Crystal  Space group  Case  Theory  Remark  Result
Ta4Nb3  I4/mmm  -  PBEsol  -  density of states within about 0.2 eV of the Fermi energy 1.444 states/eV per atom
MnRu2PdCo2  P4mm  on the lattice of MnFe2PdCo2  rVV10  -  density of states within about 0.2 eV of the Fermi energy 1.292 states/eV per atom; degree of spin polarisation around EF -9.45 %; maximum atom-resolved spin moment 3.119 Bohr magnetons; E_MAE (easy axis > 0) -0.048 meV per atom; volumetric magnetocrystalline anisotropy Kmc (positive for easy axis, negative for easy plane) -0.607 MJ/m³; local orbital moment on the most magnetic species 0.026 Bohr magnetons
BaO6Ti2Zr  P4/mmm, tetragonal  -  LAK  -  density of states within about 0.2 eV of the Fermi energy 0.517 states/eV per atom
GePbSi  P-3m1, trigonal  -  SCAN  doubtful  density of states within about 0.2 eV of the Fermi energy 0.487 states/eV per atom